At the HSE06-D3(BJ)//r²SCAN+rVV10 level, the reaction In (second layer) + Si (top layer) → In (top layer) + Si (second layer) (direct exchange between the top two layers; the two bonded atoms swap places directly, with no adatom or vacancy to help) on clean Si(001)-2x1 with its in-plane lattice constant changed by −1.5% (periodic surface cell, 2.29 nm²) (remark: not checked against measurements; its electronic state is in doubt; the surface rearranged as it relaxed) shows an energy of reaction of -0.69 eV.